Simulation summary

* amorphous As2Se3, one NH3 molecule: PBE0-D3(BJ) on r2SCAN+rVV10 geometries (remark: not checked against measurements; a learned potential made the glass; in some cells one of the path's saddles is unconfirmed, so the barrier may be too low, or a lower path may be missing) median activation energy of permeability for 5 model cells (peak of the lowest-barrier path across the glass, gas-phase reference) 0.32 eV
* amorphous multicomponent oxide with In, Ga and Zn cations in a mole ratio of 10:1:1, O atom (bonded to 4 In at 2.12 to 2.23 Å), pristine, quenched model 5: HSE06 on r2SCAN geometries (remark: such values missed their lab check; a learned potential made the glass; the sign means little, as η is near 1) oxygen-17 quadrupolar coupling C_Q -2.06 MHz
* HfZrO4 (Pc), Ge on Hf's site, net spin 1 μB at charge +1 and 0 μB at charge 0: HISS (remark: such values missed their lab check) vertical photoluminescence energy for electron capture at charge +1 3.71 eV
* tetragonal SrTiO3 (I4/mcm, no. 140), complex formed by a missing oxygen atom and an aluminum dopant on a titanium site (VO–AlTi), charge +2, spin 1/2, on the O site with 4 Sr and 2 Ti at a mean 2.49 Å, about C1 symmetry, nucleus: Ti with 6 O at 1.83 to 2.28 Å, 2.28 Å from the atom with the most spin, mean of 2 alike: r2SCAN on HSE06 geometries (remark: some of the distortion may be the host's own; in a test radical the isotropic part was over 25% off the all-electron value) A_iso(⁴⁷Ti) 1.28 MHz, A_dip(⁴⁷Ti) (A∥ = A_iso + 2A_dip) -0.24 MHz
* clean amorphous InGaZnO4, N atom (in C2H6N; bonded to 2 C, and to Ga of the surface) of reacted ZrCp(NMe2)3 (split into C9H17N2Zr (on O and Zn) and C2H6N (on Ga)), areal coverage of 0.86 per square nanometer: HSE06 ΔSCF on r2SCAN+rVV10 geometries (remark: not checked against measurements; one small patch, and a learned potential made the glass; other products may be lower) N 1s chemical shift relative to N bonded to 2 C and Zr in gaseous cyclopentadienyltris(dimethylamido)zirconium, averaged over 3 such atoms 1.08 eV
* reaction NH* + O* → OH* + N* on Si/Ti-terminated Ti5Si3(0001): harmonic transition-state theory on r2SCAN+rVV10//rev-vdW-DF2 (remark: the same calculation in rev-vdW-DF2 missed its lab check on barriers; run without spin, with rev-vdW-DF2's change with spin added; the program warned about an electronic state; an adsorbed atom has sunk below the surface; a much lower path may exist) 200 °C forward rate constant per site at unit coverages, log10(k/s⁻¹) -23.8, 300 °C forward rate constant per site at unit coverages, log10(k/s⁻¹) -17.4, 400 °C forward rate constant per site at unit coverages, log10(k/s⁻¹) -12.9, log₁₀(k_−1/s⁻¹), reverse step, per site with θ = 1 for each reacting adsorbate, T = 300 °C -19.9
* aqueous cleavage of the Si-C bond of Si(OH)3-C2H5 (a cluster model of a low-k film, as made or after a plasma) by HF2⁻, plus 3 explicit H2O, etchant conc. 1 M, proceeding associatively: LC-ωPBE-D3(BJ)/SMD//B3LYP-D4 (remark: this method missed its lab check) Δ‡G at 25 °C (greatest increase from the reactants or any preceding local minimum) 165.0 kJ mol⁻¹, per-bond log10 TST rate (rate in s⁻¹) for 1 M etchant at T = 25 °C -16.1
* wurtzite AlN (P63mc, no. 186), complex formed by a scandium dopant on an aluminum site and a germanium dopant on an aluminum site (ScAl–GeAl), charge 0, spin 1/2, about C1 symmetry, nucleus: N with 2 Al at 1.84 to 1.86 Å, 1 Ge at 1.89 Å and 1 Sc at 2.08 Å, 1.89 Å from the atom with the most spin: r2SCAN on HSE06 geometries (remark: this charge is never the stable one; the sign means little, as η is near 1) ¹⁴N nuclear quadrupole coupling constant 1.90 MHz
* InAs (F-43m) with Y on 3.12% of the In sites (5.6×10²⁰ cm⁻³), periodic array of neutral dopants, at the undoped r2SCAN+rVV10 lattice, no spin-orbit coupling: r2SCAN (remark: not checked against measurements) center of the conduction-band Y d level relative to the valence band edge 2.23 eV, lower edge of the Y d level in the conduction band relative to the VBM 2.08 eV, E_max(Y d level in CB) − E_v 2.39 eV, electron filling of the yttrium d level resonant with the conduction band 0.0 %, Y contribution to the Y d-derived level in the conduction band 37 %
* TiSi (Pnma, no. 62), ruthenium dopant on a titanium site (RuTi), rich limits from the elemental reference phases or the onset of spontaneous vacancy formation, neglecting secondary compound phases: optB86b-vdW on r2SCAN geometries (remark: not checked against measurements) Ru impurity formation energy in the Ti-rich limit, referenced to bulk Ru 1.55 eV, Ru impurity formation energy in the Si-rich limit, referenced to bulk Ru 0.00 eV
* SiO2(101) (α-cristobalite, single SiOH: 4.9 nm⁻²), O atom (in C9H24N3O3Zr; bonded to 2 O) of the adsorbed product of the step O-Zr(NEtMe)3* + O3 → O-Zr(NEtMe)2(NMeCHMe-OOOH)* (earlier: Zr(NEtMe)4 binds at O-H and loses NEtMe as HNEtMe), areal coverage of 0.61 per square nanometer: r2SCAN+rVV10 (remark: the product may have lower forms) bonded O–O distance 1.43 angstrom, z − z(top heavy atom of the adsorbate-free surface) 2.8 angstrom
* clean a-Al2O3 surface, etch step CF3I(g) → CF3 (on 1 O) + I (on 1 Al), with the surface's O-Al and O-Al formed, and O-Al parted (CF3I breaking its C-I bond), cell area 1.11 nm²: r2SCAN+rVV10 (remark: not checked against measurements; one patch of a glass that a learned potential made) E_ads = E(surface + reactant) − E(surface) − E(reactant) -0.57 eV, E(product) − E(separated reactants) -1.86 eV
* diamond-cubic Ge, tellurium substitutional (TeGe), +1 charge state with 1 unpaired e⁻, excluding scattering by free carriers: HSE06 (partly with r2SCAN force constants) + T-matrix and Boltzmann transport (remark: the same calculation in r2SCAN missed its lab check on dopants that give free carriers; leaves out scattering by the defect's spin or reorientation; from a small supercell, whose images affect the defect strongly) threshold defect concentration (10% decrease in lattice thermal conductivity κ_lat, 300 K) 1e+19 cm⁻³, threshold defect concentration (50% decrease in lattice thermal conductivity κ_lat, 300 K) 1.8e+20 cm⁻³
* rutile (TiO2), rhodium dopant on a titanium site (RhTi), charge +1, spin 1, about Cs symmetry, nucleus: Ti with 6 O at 1.82 to 2.16 Å, 3.66 Å from the atom with the most spin, mean of 2 alike: HSE06 (remark: hardly checked against measurements for such a metal) A_iso(⁴⁷Ti) 0.45 MHz, A_dip(⁴⁷Ti) (A∥ = A_iso + 2A_dip) -0.31 MHz
* amorphous Ga-Zn oxide (Ga:Zn = 1:1), O atom (bonded to 2 Ga and 1 Zn; 3.19 Å from the defect) at an O vacancy (charge 0; the missing O was bonded to 1 Ga and 2 Zn; nearest metals Ga at 1.5 Å, Zn at 1.8 Å, Zn at 2.1 Å, Ga at 2.8 Å and Ga at 3.3 Å): r2SCAN (remark: not checked against measurements; a learned potential made the glass; with the core hole its sign may differ) initial-state O 1s core-level binding energy shift relative to the O average in the defect-free film 0.15 eV, O 1s binding energy shift in the initial-state approximation, relative to the same atom without the defect 0.01 eV
* Ni(CH2CHCH2)(CH2CHCH)(a) → Ni(CH2CHCH2)(a) + CH2CHCH(a) at the Al-terminated NiAl(100) surface: harmonic transition-state theory on r2SCAN+rVV10//rev-vdW-DF2 (remark: the same calculation in rev-vdW-DF2 missed its lab check on barriers) log10 of the rate constant of the forward reaction in s⁻¹ at 200 °C 4.5, log10 of the rate constant of the forward reaction in s⁻¹ at 300 °C 6.1, log10 of the rate constant of the forward reaction in s⁻¹ at 400 °C 7.2, log₁₀(k_−1/s⁻¹), reverse step, per site with θ = 1 for each reacting adsorbate, T = 300 °C 3.5
* amorphous In-Ga-Zn oxide (In:Ga:Zn = 2:1:1), O atom (bonded to 1 In and 2 Ga; 2.86 Å from the defect) at an O vacancy holding one H (charge +1; as H on metal; the missing O was bonded to 3 In and 1 Zn; nearest metals In at 2.0 Å, Zn at 2.0 Å, In at 2.3 Å, In at 2.4 Å and Ga at 3.2 Å): r2SCAN (remark: not checked against measurements; a learned potential made the glass; without the cell's charged background, about 0.2 eV higher per unit of positive charge; with the core hole its sign may differ) initial-state O 1s core-level binding energy shift relative to the O average in the defect-free film 0.24 eV, O 1s binding energy shift in the initial-state approximation, relative to the same atom without the defect 0.06 eV
* NH2 adsorbed on Ru(10-15) precovered with 2.2 tmm per nm², 1.35 nm² cell, tmm: trimethylenemethane: rev-vdW-DF2 (remark: the layer has a lower arrangement that the search missed; the search may have missed a lower arrangement of the layer) q_Bader(ads) -0.37 e, ΔΦ_ads -0.17 eV, highest harmonic vibrational frequency of the adsorbate 3447 1/cm
* the first intermediate in the aqueous cleavage of the Si-N bond of Si(OSiH3)2(NH2)-NHSiH3 (a cluster model of silicon oxynitride) by water (helped by NH3), 3 further explicit waters, etchant at 1 mol/L, associative path; at this point: adduct: ωB97M-V/SMD//B3LYP-D4 WBI(Si–N_leaving) 0.74, q_IAO(central Si) 1.76 e, leaving N atom charge (IAO) -1.17 e
* TaSi2 (P6222), Fe migration by the interstitial mechanism: optB86b-vdW on r2SCAN geometries (remark: not checked against measurements) diffusion barrier along [001] 2.62 eV, migration energy for three-dimensional diffusion 2.74 eV, solution energy at the highest saddle point, relative to bulk Fe 4.01 eV
* fivefold site on the (100) surface of ScF3, reaction Sc* + 3 F* + 3 HNMe2(g) → Sc vacancy + Sc(NMe2)3(g) + 3 HF(g) at a top Sc atom (originally bonded to 5 F), 1.62 nm² supercell: RPBE//r2SCAN+rVV10 (remark: r2SCAN+rVV10 missed its lab check on which materials etch; includes a rearrangement of the surface; the vacancy's form may be peculiar to r2SCAN+rVV10) overall ΔE per removed atom 8.91 eV
* bare monoclinic HfO2(-111), F atom (in F3S; bonded to S, and to Hf of the surface; F-S 1.82 Å, F-surface Hf 2.25 Å) of reacted SF4 (split into F3S (on Hf and O) and F (on Hf)), coverage 0.76 per nm²: HSE06 ΔSCF on r2SCAN+rVV10 geometries (remark: its lab check passed, but had no case like this; other products may be lower) binding energy E_b of the fluorine 1s level with respect to the vacuum level of the surface without adsorbates (calibrated to one measured line) 691.08 eV
* ordered Sc0.125Al0.875N (Cm, no. 8), potassium dopant on an aluminum site (KAl), ordered-alloy cell, site 2a, N coordination number 4, mean interatomic distance to these N atoms 1.91 Å: r2SCAN with HSE06 band edges + a polaron self-interaction correction (remark: a lower state may be missing; such peaks were too low in GaN) PL band maximum ħω_max for radiative capture of a CBM electron in charge state -1 2.12 eV
* product complex for the gas-phase protonolysis reaction InCl3 + HBr → InBrCl2 + HCl, multiplicity: singlet: ωB97X-D3(BJ) entropy difference ΔS vs. free reactants (298 K, 1 bar) -113.5 J/(mol K), Σq_Hirshfeld (atoms of reactant 1) 0.06 e
* amorphous In-Ga-Zn oxide (In:Ga:Zn = 3:2:1), O atom (bonded to 1 In and 2 Ga; 3.32 Å from the defect) at interstitial H (charge +1; as a hydroxyl; nearest metals Ga at 2.3 Å, Zn at 2.5 Å, Ga at 2.7 Å, In at 2.7 Å and Ga at 3.0 Å): r2SCAN (remark: not checked against measurements; a learned potential made the glass; without the cell's charged background, about 0.2 eV higher per unit of positive charge; with the core hole its sign may differ) initial-state O 1s core-level binding energy shift relative to the O average in the defect-free film 0.52 eV, O 1s binding energy shift in the initial-state approximation, relative to the same atom without the defect 0.01 eV
* TiN/o-ZrO2/TiN stack in short circuit ((001)-oriented Pca2_1 film, Ti-terminated (111) electrodes), 8 cation planes thick, rock-salt TiN strained to fit the film, abrupt single-domain model, polarization counted from cubic fluorite, with 1/2 F added for each outermost cation at its top interface: PBEsol with a finer k-mesh on r2SCAN+rVV10 geometries (remark: not checked against measurements) areal energy difference ΔE/A (polarised up minus polarised down) -0.09 J/m²
* bare Mo(110), band of the Si-H stretch of SiH bonded to three Mo (one mode per cell) at the reacting site after the step SiH4 → SiH3* + H*, 1.1 nm² cell: rev-vdW-DF2 (remark: the product may have lower forms) bond length averaged over the stretching bonds 1.497 angstrom
* In0.5Ga0.5As(110) + 12.3 Cl/nm² (adsorbed on the bare surface), removal of one surface atom as InCl(g), 1.46 nm² supercell: r2SCAN+rVV10 (remark: not checked against measurements; a rebuilt layer, which a real surface needn't reach; an upper bound; the alloy is an ordered stand-in) ΔE_removal at the most favorable site found, with any ligands drawn from the surface 2.24 eV
* Ti2N (P42/mnm), He trapped at a vacancy of Ti, He next to 3 N, including the vacancy's formation, He taken from He gas, removed Ti referred to the pure element: r2SCAN+rVV10 on rescaled r2SCAN geometries (remark: not checked against measurements) solution energy E_sol excluding zero-point energy 5.17 eV, solution energy including r2SCAN zero-point energy 5.26 eV
* C on Si's site with added H near the interface of nitrided SiO2 on the polar faces of 4H-SiC, Si-face 4H-SiC(0001)/nitrided SiO2 interface 1, 0.7 Å on the 4H-SiC side: r2SCAN (remark: one site in one model; the passivant doesn't stay bonded at the defect; not checked against measurements) energy gained by moving H from an interstitial site 4.9 Å into 4H-SiC to the bound site, E_F at the valence-band edge of 4H-SiC 2.83 eV, ΔE_b (positive if bound) with respect to H_i 4.9 Å deep in the 4H-SiC, E_F at midgap(4H-SiC) 3.09 eV
* amorphous In-Ga-Zn oxide (In:Ga:Zn = 1:1:4), O atom (neighbours Ga at 1.92 Å (which has 4 O), Zn at 1.96 Å (4 O), Zn at 2.03 Å (3 O), Zn at 2.15 Å (5 O); 2.89 Å from the defect) at an O vacancy (charge 0; the missing O was bonded to 1 Ga and 2 Zn; nearest metals Ga at 1.5 Å, Zn at 1.7 Å, Zn at 2.2 Å, Zn at 3.1 Å and Zn at 3.2 Å), 1 eV broadening, energy scale calibrated to ZnO's measured peak: LAK with a full core hole on r2SCAN geometries (remark: not checked against measurements; a learned potential made the glass) O K-edge absorption cross section at the 1st of 3 peaks 1.03 Mb, oxygen K-edge photoabsorption cross section at peak 2 of 3 0.98 Mb, O K-edge absorption cross section at the 3rd of 3 peaks 0.51 Mb
* wurtzite GaN (P63mc, no. 186), complex formed by a germanium dopant on a gallium site and a calcium dopant on a gallium site (GeGa–CaGa), charge +1, spin 1/2, about C1 symmetry, nucleus: Ga with 4 N at 1.92 to 1.98 Å, 1.98 Å from the atom with the most spin: r2SCAN on HSE06 geometries ⁶⁹Ga quadrupole coupling constant 22.7 MHz, N↑ − N↓ in the atom's Voronoi cell -0.006 electrons